{"formula": "bare TiN(100) slab", "case": "reaction Ru(tmm)(CO)3 → Ru(tmm)(CO)2* + CO* (Ru(tmm)(CO)3 = tricarbonyl(trimethylenemethane)ruthenium) at a full inhibitor layer of benzaldehyde (bound by benzaldehyde → benzaldehyde*; 2.2 per nm²), less one molecule per cell,, 1.78 nm² cell, gas at 10 Pa", "xc": "transition-state theory on optB88-vdW//r²SCAN+rVV10", "remark": "not checked against measurements; a higher saddle may lie on the way; from a constrained structure, not a true saddle; with estimated vibrations", "Arrhenius activation energy at 250 °C, relative to the adsorbed state [eV]": 0.83, "log10[k(250 °C)/s⁻¹] for the adsorbed precursor state reacting": 5.0, "log10 of the rate constant of the reverse reaction in s⁻¹ at 250 °C": 6.0, "log10(r_fwd / s⁻¹) per site at 250 °C, reverse reaction neglected": 0.1}
{"formula": "hydroxylated (-111) surface of monoclinic HfO2 with terminal and bridging OH coverages of 2.3 and 2.3 nm⁻², respectively", "case": "reaction O-H* + MoF6 → O-MoF5* + HF (with that O pulled off the surface), 1.31 nm² cell", "xc": "optB88-vdW//r²SCAN+rVV10", "remark": "not checked against measurements; the gaseous product is hardly bound there", "reaction energy with the products still adsorbed, referenced to the separated reactants [eV]": -1.87}
{"formula": "β-Si3N4(0001) with 6.0 OH and 6.0 NH per nm², carrying the product of O-H* + RuCpEt(CO)2 → O-Ru(C5H5)(CO)2* + C2H6", "case": "reaction Ru(C5H5)(CO)2* + H2 → RuH(CO)2* + CpH, 1.50 nm² cell, gas at 10 Pa", "xc": "transition-state theory on r²SCAN+rVV10", "remark": "not checked against measurements; a lower path may exist; the slab has a lower form; with estimated vibrations", "log10 of the site-normalised net rate (s⁻¹) at 150 °C, parallel reactions not considered": -17.8, "log10 of the site-normalised net rate (s⁻¹) at 250 °C, parallel reactions not considered": -13.7, "log10 of the site-normalised net rate (s⁻¹) at 350 °C, parallel reactions not considered": -11.0, "log10 of the site-normalised net rate (s⁻¹) at 450 °C, parallel reactions not considered": -8.9}
{"formula": "bare NiAl(110) slab", "case": "reaction Ru(tmm)(CO)3 → C7H5O3Ru* + H* (by C-H scission; Ru(tmm)(CO)3 = tricarbonyl(trimethylenemethane)ruthenium), 0.92 nm² cell", "xc": "rev-vdW-DF2//r²SCAN+rVV10", "remark": "r2SCAN+rVV10 missed its lab check on barriers; a higher saddle may lie on the way", "transition-state energy relative to the separated reactants [eV]": -0.40}
{"formula": "clean Ru(0001)", "case": "bis(ethylcyclopentadienyl)ruthenium adsorbed on a full inhibitor layer of phenylphosphonic acid (bound by PhPO3H2 → PC6H6O3* + ½ H2; 1.9 per nm²), less one molecule per cell,, 1.57 nm² cell, gas at 10 Pa", "xc": "transition-state theory on optB88-vdW//r²SCAN+rVV10", "remark": "not checked against measurements; with estimated vibrations", "log10 of the equilibrium fractional coverage by the intact molecule at 250 °C, ignoring reactions": -0.1}
{"formula": "dimerized (100) face of Si0.5Ge0.5 (2×1 reconstruction, every dimer atom singly H-terminated)", "case": "reaction Ge-H* + MoO2Cl2 → Ge-Cl* + MoHO2Cl, 1.22 nm² cell, gas at 10 Pa", "xc": "transition-state theory on HSE06-D3(BJ)//r²SCAN+rVV10", "remark": "not checked against measurements; one random arrangement of the alloy", "log10[k_des(product) (s⁻¹)] at 250 °C": 11.9}
{"formula": "bare Cu(100)", "case": "bis(ethylcyclopentadienyl)ruthenium adsorbed on a full inhibitor layer of (dimethylamino)trimethylsilane (bound by SiMe3(NMe2) → SiC5H14N* + ½ H2; 2.0 per nm²), less one molecule per cell,, 1.01 nm² cell, gas at 10 Pa", "xc": "transition-state theory on optB88-vdW//r²SCAN+rVV10", "remark": "not checked against measurements; crowded by its periodic images; with estimated vibrations", "log10 of the equilibrium fractional coverage by the intact molecule at 250 °C, ignoring reactions": -3.7}
{"formula": "clean Co(0001)", "case": "reaction C2H3O2* + H2 → AcOH + H* at a full inhibitor layer of acetic acid (bound by AcOH → C2H3O2* + ½ H2; 6.8 per nm²), 1.47 nm² cell", "xc": "rev-vdW-DF2//r²SCAN+rVV10", "remark": "r2SCAN+rVV10 missed its lab check on layers' densities and losses; includes a rearrangement of the surface", "activation barrier from the adsorbed state [eV]": 0.22}
{"formula": "a-Al2O3 slab with 7.2 surface OH per nm²", "case": "reaction O-[C3H9Si]* + WF6 → O-WF5* + [C3H9Si]F at a full inhibitor layer of (dimethylamino)trimethylsilane (bound by SiMe3(NMe2) + H* → SiC3H9* + C2H7N; 2.7 per nm²), 1.11 nm² cell, gas at 10 Pa", "xc": "transition-state theory on r²SCAN+rVV10", "remark": "not checked against measurements; one patch of a glass that a learned potential made; the slab has a lower form; with estimated vibrations", "log10 of the site-normalised net rate (s⁻¹) at 250 °C, parallel reactions not considered": -6.4, "log10 of the site-normalised net rate (s⁻¹) at 400 °C, parallel reactions not considered": -5.2, "log10 of the site-normalised net rate (s⁻¹) at 550 °C, parallel reactions not considered": -4.5}
{"formula": "hydroxylated m-ZrO2(-111) with 4.5 × 10¹⁴ bridging OH/cm²", "case": "reaction O-H* + HfCl4 → O-HfCl3* + HCl at a full inhibitor layer of acetic acid (bound by AcOH + OH* → C2H3O2* + H2O; 4.5 per nm²), less one molecule per cell,, 1.33 nm² cell", "xc": "HSE06-D3(BJ)//r²SCAN+rVV10", "remark": "not checked against measurements", "transition-state energy relative to the separated reactants [eV]": -1.73, "activation barrier from the adsorbed state [eV]": 0.79, "ΔETS = ETS(with inhibitor) − ETS(without inhibitor), best site on each surface [eV]": 1.07, "reaction energy with the products still adsorbed, referenced to the separated reactants [eV]": -1.86, "reaction energy to the fully separated products, referenced to the separated reactants [eV]": -1.18}
{"formula": "wurtzite-type CoO(0001) surface with a bridging OH coverage of 5.7 nm⁻² (model of the native oxide of Co)", "case": "reaction C3H9OSi* + H* → C3H10OSi at a full inhibitor layer of (dimethylamino)trimethylsilane (bound by SiMe3(NMe2) + H* → SiC3H9* + C2H7N; 2.8 per nm²), 1.40 nm² cell", "xc": "transition-state theory on optB88-vdW//r²SCAN+rVV10", "remark": "r2SCAN+rVV10 missed its lab check on layers' densities and losses; the saddle may be that of another motion; this method nearly closes the oxide's gap", "forward Arrhenius activation energy at 250 °C [eV]": 0.98, "log10 of the forward rate coefficient in s⁻¹ at 250 °C": 4.2, "log10 of the rate constant of the reverse reaction in s⁻¹ at 250 °C": 12.5}
{"formula": "distorted cubic TaN(100), bare", "case": "MoO2Cl2 adsorbed on a full inhibitor layer of acetic acid (bound by AcOH → C2H3O2* + ½ H2; 5.2 per nm²), 1.54 nm² cell", "xc": "transition-state theory on rev-vdW-DF2//r²SCAN+rVV10", "remark": "not checked against measurements; the adsorbed precursor is ionized, so this holds only at about one per cell; the ideal slab's distortion is peculiar to this cell; with estimated vibrations", "Arrhenius E_des for intact molecular desorption at 400 °C [eV]": 0.70, "log10 of the rate constant for non-dissociative desorption in s⁻¹ at 250 °C": 9.7, "log10 of the rate constant for non-dissociative desorption in s⁻¹ at 400 °C": 11.2, "log10 of the rate constant for non-dissociative desorption in s⁻¹ at 550 °C": 12.1}